Calculated properties

Crystal & Space group & Case & Method & Remark & Result \\
\hline
*CH$_{3}$OH → *CH$_{2}$OH + *H on Mo(110) predosed with bromine to 6.2 atoms nm⁻² & - & A = 1.12 nm² & r2SCAN+rVV10//rev-vdW-DF2 & the same calculation in rev-vdW-DF2 missed its lab check on clean surfaces' barriers; any barrier to entering the layer is left out & energy of the transition state relative to the gas-phase reactant 0.11 eV \\
initially bare monoclinic ZrO2(-111), after replacing 3.0 O per nm² by 2 Cl each & - & reaction O(surface) + 2 HCl(g) → 2 Cl(surface) + H2O(g), 1.33 nm² cell & HSE06//r2SCAN+rVV10 & not checked against measurements & mean reaction energy (from zero up to this coverage) -1.50 eV; mean reaction energy (from 1.5 per nm² up to this coverage) -1.04 eV \\
amorphous-phase InGaZnO$_{4}$ & - & O atom (neighbours Ga at 1.85 Å (which has 4 O), Zn at 1.94 Å (4 O), Ga at 1.95 Å (5 O)), pristine, quenched model 8, 1 eV broadening, energies calibrated against the measured ZnO peak & r2SCAN with half a core hole & not checked against measurements; a learned potential made the glass & peak cross-section of the O K-edge absorption (1st of 2 peaks) 1.31 Mb; peak cross-section of the O K-edge absorption (2nd of 2 peaks) 1.17 Mb \\
acetic acid adsorbed on chlorinated monoclinic HfO2(-111), with 2.3 terminal Cl and 6.9 bridging Cl per nm² & - & adsorbed without dissociation, 0.76/nm² & RPA+rSE@PBEsol//r2SCAN+rVV10 & not checked against measurements & adsorption energy (negative if bound) -0.71 eV \\
reaction Ir(Me-amd)(CO)2* + H* → Ir(CO)2* + HMe-amd* on Al/Ir-terminated IrAl(110) & - & HMe-amd: N,N'-dimethylacetamidine, Me-amd: N,N'-dimethylacetamidinate & r2SCAN+rVV10//rev-vdW-DF2 & the same calculation in rev-vdW-DF2 missed its lab check; the saddle is only one stage's, and another may be higher; DFT didn't follow the whole path & activation barrier from the separately adsorbed reactants 1.11 eV \\
IrSi (iridium monosilicide) & Pnma & (1 0 0) face, outer planes as cut: Si/Si/Ir2/Si at depths of 0.0/0.7/1.8/2.8 Å, axes: 5.6 × 3.3 × 6.3 Å & rev-vdW-DF2 & not checked against measurements & surface energy (at mid-range chemical potentials) 2.41 J/m2; surface energy (Si-poor limit) 2.71 J/m2; surface energy (Si-rich limit) 2.12 J/m2 \\
Al(CH$_{3}$)$_{2}$Cl$_{2}$* + TiCl$_{3}$* -> Ti(CH$_{3}$)Cl$_{3}$* + Al(CH$_{3}$)Cl$_{2}$* on γ-TiAl(110) with Al termination & - & - & harmonic transition-state theory on RPBE//rev-vdW-DF2 & the saddle is only one stage's, and another may be higher; DFT didn't follow the whole path; the saddle is mainly another motion than the bond's breaking & log10 of the backward rate constant in s⁻¹ (300 °C, per site at unit coverages) 1.3 \\
N-doped 4H-SiC (P6₃mc, 1.0×10²¹ cm⁻³, 2.08% of C sites substituted) & - & neutral dopant in a periodic supercell, quasi-cubic site with 4 Si neighbors, undoped r2SCAN lattice parameters, 3m site symmetry, without SOC & HSE06 on r2SCAN geometries & not checked against measurements; another form is close in energy, and other methods may prefer it & number of free electrons per dopant 1 \\
otherwise clean Si(001)-2×1 & - & reaction BH2* → BH* + H* (decomposition of an adsorbed fragment; the group's H moves to a surface Si atom that is three or more bonds from its site, and its B atom bonds to a surface Ge atom that is bonded to its site) at the two atoms of one dimer (Ge-BH2 and Ge-H), 2.36 nm² cell & RPBE//r2SCAN+rVV10 & r2SCAN+rVV10 missed its lab check on barriers; a state with two lone dangling bonds may have a lower, spin-polarized form; the surface rearranged as it relaxed & activation barrier 1.55 eV; reverse barrier 1.07 eV \\
gas-phase dissociative ionization e⁻ + HNEt2 → CH3CH2NHCH2CH2⁺ (rearranged) + H + 2 e⁻ & - & parent molecule: diethylamine & r2SCAN-D4//ωB97X-D3(BJ) & - & thermochemical threshold energy at 0 K 8.96 eV \\
fluorinated m-HfO$_{2}$($\bar{1}$11), F areal density 18.3 × 10¹⁴ cm⁻² & - & reaction Hf* + 4 F* + 2 Ga(NMe2)3(g) → Hf vacancy + HfF2(NMe2)2(g) + 2 GaF(NMe2)2(g) at a top Hf atom (originally bonded to already come out onto the surface, 6.3 Å from its site, and has 6 F), surface: rebuilt, cell area: 1.31 nm² & rev-vdW-DF2//r2SCAN+rVV10 & r2SCAN+rVV10 missed its lab check on which materials etch; the surface has many rebuilt forms, and lower ones may exist; the surface is metastable, as it has a lower form & overall reaction energy per atom removed 3.02 eV \\
gaseous InMe2(NC4H8) & - & NC4H8: pyrrolidino & PBE0-D3(BJ) & - & In-C distance (centre to ligand) 2.149 Å; In-N distance (centre to ligand) 2.031 Å; intrinsic atomic orbital charge on the central In 0.97 e; Bader charge on the central In 1.32 e \\
gas-phase reaction MoCpEt(CO)3 + NH3 → MoCp(NH2)(CO)3 + C2H6 & - & - & ωB97M(2)//PBE0-D3(BJ) & not checked against measurements & reaction enthalpy at 298 K -1.7 kJ/mol \\
alpha-Al2O3 & R-3c & C on Al's site, charge +3, spin 1, about C1 symmetry, nucleus: O with 3 Al at 1.88 to 2.00 Å, with the most spin, mean of 2 alike & hybrid DFT (HSE06) & - & net p spin on the atom (in its PAW sphere) 0.618 electrons \\
the gas-phase reaction Zr(SiH3)4 → Zr(SiH3)3 + SiH3 & - & - & PBE0-D3(BJ) & - & Zr-Si distance to the leaving ligand in the reactant 2.742 Å; total Wiberg-Mayer bond order to the leaving ligand 0.94; relaxed force constant of the bond that breaks 108 N/m; Bader charge on the leaving ligand in the reactant -0.41 e; electronic dissociation energy to unrelaxed fragments 233 kJ/mol \\
clean copper (111) surface & - & reaction C5HF6O2* + H2 → Hhfac + H* at a full inhibitor layer of hexafluoroacetylacetone (enol) (bound by Hhfac → C5HO2F6* + ½ H2; 2.7 per nm²), supercell area of 1.48 nm² & RPBE//r2SCAN+rVV10 & r2SCAN+rVV10 missed its lab check on layers' densities and losses; a lower path may exist & transition-state energy (relative to the separated reactants) 0.72 eV; largest barrier from a minimum on the path itself 0.20 eV \\
amorphous Si$_{3}$N$_{4}$ with 4.3×10¹⁴ cm⁻² NH$_{2}$ and 4.3×10¹⁴ cm⁻² NH & - & reaction N-H* + Zr(NMe2)4 → N-Zr(NMe2)3* + HNMe2 (Zr(NMe2)4 = tetrakis(dimethylamido)zirconium), supercell area 1.16 nm², p$_{gas}$ = 10 Pa & transition-state theory on rev-vdW-DF2//r2SCAN+rVV10 & this method missed its lab check on sticking probabilities; crowded by its periodic images; includes a surface proton's move; its edge-sharing tetrahedra may be unusually reactive; one patch of a glass that a learned potential made; the slab has a lower form & log10 of the net rate per site in s⁻¹, ignoring competing reactions (150 °C) 1.3; log10 of the net rate per site in s⁻¹, ignoring competing reactions (250 °C) -0.2; log10 of the net rate per site in s⁻¹, ignoring competing reactions (350 °C) -1.2; log10 of the net rate per site in s⁻¹, ignoring competing reactions (450 °C) -1.9 \\
clean tungsten (110) surface & - & reaction [CH3S]* + HfCp(NMe2)3 → NMe2* + [CH3S]Hf(C5H5)(NMe2)2 (HfCp(NMe2)3 = (cyclopentadienyl)tris(dimethylamido)hafnium) at a full inhibitor layer of methanethiol (bound by MeSH → CH3S* + ½ H2; 8.1 per nm²), less one molecule per cell,, supercell area of 1.48 nm² & optB88-vdW//r2SCAN+rVV10 & not checked against measurements; from a constrained structure, not a true saddle; the reference layer relaxed to a lower form & transition-state energy (relative to the separated reactants) 4.66 eV; activation barrier (from the adsorbed state) 5.54 eV \\
clean (110) surface of RuAl & - & surface Ru atom (bonded to 6 Al and 4 Ru, and to O of the adsorbate; 0.1 Å above the adsorbate-free surface's top heavy atom) beside intact adsorbed MeOH, coverage = 1.00/nm2 & r2SCAN ΔSCF on r2SCAN+rVV10 geometries & its lab check passed, but had no case like this & core-level Ru 3d5/2 binding-energy shift (relative to the substrate's own line) 0.15 eV; initial-state part of the Ru 3d5/2 shift (relative to the substrate's own line) 0.30 eV; final-state (screening) part of the Ru 3d5/2 shift (relative to the substrate's own line) -0.15 eV \\
amorphous multicomponent oxide with In, Ga and Zn cations in a mole ratio of 1:1:4 & - & Zn atom (bonded to 4 O; 3.54 Å from the defect) at an O vacancy (charge +2; the missing O was bonded to 2 In, 1 Ga and 1 Zn; nearest metals In at 1.9 Å, Zn at 2.0 Å, Ga at 2.4 Å, In at 2.6 Å and Zn at 3.2 Å) & DFT (r2SCAN) & such values missed their lab check; a learned potential made the glass & quadrupole coupling C_Q of ⁶⁷Zn -21.3 MHz; field-gradient asymmetry η 0.51 \\
amorphous multicomponent oxide with In, Ga and Zn cations in a mole ratio of 1:1:2 & - & O atom (bonded to 1 In, 1 Ga and 2 Zn; to 1 In, 1 Ga and 1 Zn without the defect; 3.96 Å from the defect) at interstitial H (charge -1; as H on metal; nearest metals Ga at 1.6 Å, Zn at 2.1 Å, Ga at 2.6 Å, Zn at 2.7 Å and Ga at 3.1 Å) & LAK on r2SCAN geometries & such values missed their lab check; a learned potential made the glass; usually not the lowest form at this charge & quadrupole coupling C_Q of ¹⁷O -2.89 MHz \\
the gas-phase reaction SiMe4 → SiMe3 + Me & - & - & a collision-limit estimate on ωB97M(2)//PBE0-D3(BJ) & not checked against measurements & log10 of an upper bound on the high-pressure rate constant in s⁻¹ (200 °C) -24.2; log10 of an upper bound on the high-pressure rate constant in s⁻¹ (300 °C) -16.7; log10 of an upper bound on the high-pressure rate constant in s⁻¹ (400 °C) -11.4 \\
amorphous multicomponent oxide with In, Ga and Zn cations in a mole ratio of 5:1:3 & - & O atom (bonded to 2 In and 2 Zn; 3.17 Å from the defect) at interstitial H (charge -1; as H on metal; nearest metals Zn at 1.7 Å, In at 1.9 Å, In at 2.9 Å, Zn at 3.1 Å and In at 3.5 Å) & DFT (r2SCAN) & such values missed their lab check; a learned potential made the glass; usually not the lowest form at this charge; includes a lasting rearrangement of the glass & quadrupole coupling C_Q of ¹⁷O 2.25 MHz; field-gradient asymmetry η 0.17 \\
RuCpEt(CO)2 adsorbed on bare RuO2(110) & - & adsorbed without dissociation, 0.85/nm² & r2SCAN+rVV10 & this method missed its lab check; the slab's magnetism is unchecked; the slab's magnetism is probably much exaggerated & adsorption energy (negative if bound) -1.95 eV \\